{"compound": "MgHfF6", "space_group": "P4/mmm", "method": "r²SCAN0", "computed smallest direct band-gap energy E_g,dir [eV]": 8.77, "calculated density [g/cm^3]": 4.16, "energy relative to competing phases [meV/atom]": 91}